Calculated properties

We ran HSE06 hybrid DFT on Sc3RuAl3Sn2 [P-62m] and found that its theoretical E_gap is 0.00 eV.
When TlIn4I5 [Immm] is calculated with DFT-LDA, the volume is 38.1 Å3/atom.